## amorphous In-Ga-Zn oxide (In:Ga:Zn = 1:3:6), O atom (neighbours Ga at 1.93 Å (which has 4 O), Zn at 2.00 Å (4 O), Zn at 2.00 Å (4 O), In at 2.51 Å (5 O); 2.87 Å from the defect) at an O vacancy (charge +2; the missing O was bonded to 1 In and 2 Zn; nearest metals In at 2.3 Å, Zn at 2.6 Å, Zn at 2.9 Å, Zn at 2.9 Å and Zn at 3.1 Å), 1 eV broadening, energy scale calibrated to ZnO's measured peak
LAK with a full core hole on r2SCAN geometries results
remark: not checked against measurements; a learned potential made the glass
O K-edge XAS peak cross-section (1st of 2 peaks): 1.07 Mb
O K-edge absorption cross section at the 2nd of 2 peaks: 0.43 Mb

## gaseous Rh(NMe2)3⁺, doublet, cation of: tris(dimethylamido)rhodium
ωB97X-D3(BJ) results
remark: a structure keeps a stray imaginary mode
Hirshfeld charge q(Rh): 0.68 e
q_Hirshfeld per NMe2 ligand: 0.10 e
Hirshfeld spin population on the Rh atom: 0.88
net Hirshfeld spin per N(CH3)2 fragment: 0.04

## wurtzite Al0.83Sc0.17N containing 4.17 at.% indium relative to total cations, zero stress, one Al38Sc8In2N48 special quasirandom structure (SQS), single-domain
r2SCAN results
remark: not checked against measurements
C11: 341 GPa
C12: 140 GPa
C13: 121 GPa
C33: 291 GPa
C44: 105 GPa

## H-terminated Si(001)-(2×1) except at the reaction site, reaction SiH2Cl2(g) → SiH2Cl* + Cl* (dissociative adsorption; SiH2Cl goes to the C atom and Cl to the Si atom) at the two atoms of one dimer (bare Si and bare C), 2.36 nm² supercell
HSE06-D3(BJ)//r2SCAN+rVV10 results
remark: not checked against measurements
binding energy before reaction (negative if bound): -0.60 eV
reaction energy relative to the separated reactants: -2.59 eV

## SiCl2CH3(ads) → SiClCH3(ads) + Cl(ads) on Si-terminated tetragonal MoSi2(112)
rev-vdW-DF2 results
remark: not checked against measurements
energy of reaction with all species adsorbed separately: -0.29 eV

## one Zn atom on free-standing monolayer 1H-MoS2 with Re in place of one Mo
RPBE on r2SCAN+rVV10 geometries results
remark: the same calculation in r2SCAN+rVV10 missed its lab check
binding strength at the deepest site, measured from the isolated atom (positive if bound): -0.15 eV
relative energy of the permeation transition state (reference: isolated atom): 5.05 eV
energy at the global minimum site vs. adatom on the pristine sheet: 0.00 eV
energy at the top of the pass-through path measured from the adatom state on the pristine monolayer: 4.90 eV

## (100) face of β-ZrF4, ligand transfer F* + Hacac → acac* + HF, which hands acac to a top Zr atom (originally bonded to 6 F), 1.54 nm² supercell
r2SCAN+rVV10 results
Bader atomic charge of the reacting zirconium atom in the transition-state structure: 2.89 e
Bader atomic charge of the reacting fluorine atom in the transition-state structure: -0.72 e
Bader atomic charge of the reacting hydrogen atom in the transition-state structure: 0.69 e

## amorphous Ga-Zn oxide (Ga:Zn = 5:1), O atom (bonded to 2 Ga and 1 Zn; 3.86 Å from the defect) at interstitial H (charge +1; as a hydroxyl; nearest metals Ga at 2.4 Å, Ga at 2.6 Å, Ga at 2.6 Å, Ga at 2.8 Å and Ga at 3.4 Å)
HSE06 on r2SCAN geometries results
remark: such values missed their lab check; a learned potential made the glass; includes a lasting rearrangement of the glass
electric quadrupole coupling constant C_Q of the O-17 nucleus: 3.71 MHz

## clean a-InGaZnO4 slab, C atom (in C2H5Zn; bonded to 3 H and C) of reacted ZnEt2 (split into C2H5Zn (on O) and C2H5 (on In)), 0.86 nm⁻² coverage
PBEsol ΔSCF on r2SCAN+rVV10 geometries results
remark: not checked against measurements; one small patch, and a learned potential made the glass; other products may be lower
core-level C 1s binding-energy shift (relative to C bonded to 3 H and C in gaseous ZnEt2): -0.80 eV

## AlMe2Cl adsorbed on bare GaAs(110), coverage 0.74 per nm², intact
RPA+rSE@PBEsol//r2SCAN+rVV10 results
remark: not checked against measurements; counts from the monomer, though the vapour can be largely dimers
energy of adsorption, negative when adsorption is favorable: -1.56 eV

## wurtzite Al0.83Sc0.17N containing 4.17 at.% lutetium relative to total cations, stress-free, Al38Sc8Lu2N48 SQS supercell, one configuration
HSE06 on r2SCAN+rVV10 geometries results
remark: this method missed its lab check
calculated band gap Eg (counting any defect levels): 5.06 eV

## N_O in amorphous In-Ga-Zn-O (In:Ga:Zn = 3:1:2), O site with d(O–Ga) = 1.80 Å and d(O–In) = 2.07, 2.24 Å in the defect-free cell
DD-PBE0 results
remark: a learned potential made the glass; not checked against measurements, and a related check on crystals missed; a single hole may be bound too weakly; one site in one model
effective U parameter (correlation energy): -0.36 eV

## gas-phase dissociative electron attachment e⁻ + Ti(NMe2)(OH)2 → Ti(NMe2)(OH)⁻ + OH
PBE0-D3(BJ)//ωB97X-D3(BJ) results
remark: not checked against measurements
thermochemical onset at 0 K: 4.86 eV

## BN (F-43m), Mg on B's site, charge +1, 2 unpaired electrons
HSE06 results
remark: rough, as its spin state depends on the k-points
Mg self-force constant along the softest principal axis: 23.8 eV/Å²
middle eigenvalue of the on-site force-constant matrix of Mg: 23.8 eV/Å²
maximum principal value of the onsite force-constant tensor Φii of the magnesium atom: 29.3 eV/Å²

## gas-phase reaction [Y(SMe)3]2 → 2 Y(SMe)3
a collision-limit estimate on CCSD(T)//PBE0-D3(BJ) results
remark: not checked against measurements
upper-limit estimate of log10(k∞ / s⁻¹) at T = 200 °C: -14.2
upper-limit estimate of log10(k∞ / s⁻¹) at T = 300 °C: -8.4
upper-limit estimate of log10(k∞ / s⁻¹) at T = 400 °C: -4.3

## nitrogen-containing SiO2 on the ±(0001) surfaces of 4H-SiC, C atom (bonded to 1 H at 1.09 Å and 3 Si at 1.87 to 1.92 Å; 0.9 Å into the 4H-SiC from the interface at the C face (000-1) of 4H-SiC) in a stack
r2SCAN ΔSCF on HSE06 geometries results
remark: atoms' shifts narrowly missed their lab check; one small model of the interface
EB − ⟨EB⟩ for C 1s (average taken inside the 4H-SiC): 0.56 eV

## titanium nitride (No. 225), migration of the Ru interstitial
r2SCAN results
net Bader charge of the Ru atom in the transition state: 0.00 e
m_Ru at the TS: 0.0 Bohr magnetons
saddle-point relaxation volume: 23.9 Å³
d_min(Ru-N) at the TS: 1.91 Å
d_min(Ru-Ti) at the TS: 1.97 Å

## first transition state (TS1) in the aqueous reaction of F⁻ with Si(CH3)(OH)2-NHSiH3 (SiCN model cluster, Si-N scission), 3 further explicit waters, etchant at 1 mol/L, associative path; at this point: Si-F forms
B3LYP-D4/C-PCM results
Si-N bond distance (bond to the leaving group): 1.751 Å
imag. freq. (abs. value): 125 1/cm
forming Si–F bond distance: 2.212 Å
entering group–reaction centre–leaving group angle: 82 °

## ruthenium (0001) surface with an ordered (2×2) oxygen adlayer in hcp hollows at 1/4 monolayer coverage, reaction H2 → H* + H* (with one H going to the surface's O), surface cell area 1.01 nm²
optB88-vdW//r2SCAN+rVV10 results
remark: not checked against measurements
reaction energy from the separated reactants to the adsorbed products, with the surface annealed: -0.24 eV

## MgO (Fm-3m), recoiling O atom, bonded to 6 Mg, 184-atom cell at 0 K, kicked along [-0.24 -0.73 1], 37° from pointing at a bonded neighbour, on a line that passes 0.7 Å from the O atom 2.9 Å ahead
r2SCAN molecular dynamics results
remark: not checked against measurements
stored energy of the relaxed damage for a recoil energy of 24.8 eV: 9.94 eV

## hydroxylated α-cristobalite SiO2(101) (single silanols, 4.9 OH/nm²), N atom (in C9H27N3Sn; bonded to H, 2 C and Sn; donating an H bond to O) of reacted Sn(iPr)(NMe2)3 (turned into C9H27N3Sn (with H2 from the slab, on O)), 0.61 nm⁻² coverage
r2SCAN on r2SCAN+rVV10 geometries results
remark: other products may be lower
Bader atomic charge q(N) in the electronic ground state: -1.24 e
Bader charge on N in the core-hole state, including the charge of the hole: -1.21 e
increase in the adsorbate's Bader electron population with the core hole (an overestimate of the charge transfer): 0.13

## polar orthorhombic (Pca21) HfO2 with Al on 6.25% of the cation sites and compensating vacancies on 1.56% of the O sites, (111) film at +1% biaxial strain, one quasi-random Hf30Al2O63 cell, uniform polarization reversal with the polar and spacer layers swapping roles
r2SCAN+rVV10 results
average anion displacement during polarization switching, measured against the cations: 0.459 Å
path-averaged dynamical charge of the anion: -1.93 e

## interstitial O in amorphous In-Ga-Zn oxide (In:Ga:Zn = 3:2:1), at a site where it rests at charge 0 as a peroxide ion, with O bonded to Ga at 1.94 Å, Ga at 2.00 Å, and O bonded to Zn at 1.97 Å, Zn at 2.35 Å
DD-PBE0 results
remark: a learned potential made the glass; not checked against measurements, and a related check on crystals missed; one site in one model
(0/2-) level's depth below the conduction band minimum: 1.23 eV
(0/2-) level relative to the valence band maximum: 2.17 eV

## Co(CO)4* → Co(CO)3* + CO* on Al/Co-terminated CoAl(110)
harmonic transition-state theory on optB88-vdW//rev-vdW-DF2 results
remark: the same calculation in rev-vdW-DF2 missed its lab check on barriers; it probably has a faster way to split; no saddle, as the path falls straight to the products
decadic logarithm of the forward rate coefficient in s⁻¹ at 200 °C: 11.7
decadic logarithm of the forward rate coefficient in s⁻¹ at 300 °C: 11.9
decadic logarithm of the forward rate coefficient in s⁻¹ at 400 °C: 12.0
log10 of the backward rate constant in site⁻¹ s⁻¹ at 300 °C and unit coverages: 4.3
log10 of the reactive sticking coefficient at 300 °C: 0.0

## yttrium aluminum garnet (YAG), Mo interstitial, each chemical potential set to the energy per atom of the pure element
HSE06 results
remark: a lower state may be missing; a hybrid suits this metal reservoir poorly; not checked against measurements
charge-state +1 formation energy (EF at the VB maximum): 4.49 eV
charge-state 0 formation energy (EF at the VB maximum): 9.73 eV

## SOCl2 adsorbed on a bare anatase TiO2(101) slab, molecularly adsorbed at 0.86 per nm²
r2SCAN+rVV10 results
surface deformation energy: 0.14 eV
adsorbate deformation energy: 0.04 eV
interaction energy of the deformed adsorbate and surface: -1.01 eV
nonlocal vdW term of the adsorption energy: -0.29 eV
ZPE change on adsorption: 0.02 eV
highest-frequency harmonic mode of the adsorbate: 1178 1/cm

## cubic perovskite NbSrO3, relaxed using the r2SCAN functional
HSE06 + Boltzmann transport with a constant mean free path results
remark: the same calculation in r2SCAN missed its lab check
ordinary low-field Hall coefficient RH at 295 K (negative for electrons): -3.09 ×10⁻¹⁰ m³/C

## β-phase Ga2O3(010) surface after hydroxylation, with areal densities of 5.8 nm⁻² for terminal OH and 5.8 nm⁻² for bridging OH, reaction O-H* + InEt3 → O-InEt2* + C2H6 (first ligand exchange), 1.37 nm² supercell
r2SCAN+rVV10 results
remark: not checked against measurements
binding energy before reaction (negative if bound): -1.34 eV
energy change on going from the separated reactants to the separated products: -2.36 eV
reaction energy for the lowest-energy site found, between separated reactants and separated products: -2.62 eV
reaction energy from separated reactants to adsorbed products, before desorption: -2.44 eV
ΔE_des of the gaseous product: 0.08 eV

## short-circuited Ru(0001)/Hf0.5Zr0.5O2(111)/Ru(0001) capacitor with a polar Pca2_1 film, 6 cation planes thick, ordered alloy, hcp Ru strained to fit the film, abrupt single-domain model, polarization counted from cubic fluorite, polarized from bottom to top, with one O vacancy just above cation plane 4 from the bottom (by its place in the cubic fluorite), on a site that is fourfold in the bulk, one per 45 Å², neutral cell
PBEsol with a finer k-mesh on r2SCAN+rVV10 geometries results
remark: not checked against measurements
uncorrected E_vac relative to O2 at 0 K: 5.99 eV

## a-Si3N4 slab terminated by NH2 (4.3 nm⁻²) and NH (4.3 nm⁻²), reaction [C2H2N3]* + Hf(NMe2)4 → NMe2* + [C2H2N3]Hf(NMe2)3 (Hf(NMe2)4 = tetrakis(dimethylamido)hafnium) at a full inhibitor layer of 1,2,4-triazole (bound by triazole + NH2* → C2H2N3* + NH3; 3.4 per nm²), surface cell area 1.16 nm²
r2SCAN+rVV10 results
remark: not checked against measurements; its edge-sharing tetrahedra may be unusually reactive; one patch of a glass that a learned potential made; the slab has a lower form
TS energy relative to separated reactants: 0.57 eV
energy barrier with respect to the adsorbed state: 1.74 eV
ΔE, separated reactants → adsorbed products: -1.88 eV
ΔEr for non-interacting reactants going to non-interacting products: -0.93 eV

## bare (110) face of molybdenum, inhibitor layer of FC6H4NH2 (bound by FC6H4NH2 → C6H5NF* + ½ H2), lateral cell area 1.54 nm², 0.7 molecules per square nanometre
r2SCAN+rVV10 results
E_vac − EF: 4.32 eV

## magnesium aluminate spinel, N interstitial
r2SCAN results
shortest N–Al bond length, q = -3: 1.76 Å